DFT results

[rev-vdW-DF2] MoWReS6 [Cm]: mixing energy relative to Mo2ReS6 and W2ReS6 in the Cm structure = -0.296 meV per atom